According to r²SCAN+rVV10, the (10-17) surface plane of rhombohedral KRhSe2 (space group R-3m) has an E_surf of 0.65 J/m^2.
According to r²SCAN+rVV10, the (100) surface plane of monoclinic Tl2Sn2S3 (space group C2/c) has an E_surf of 0.39 J/m^2.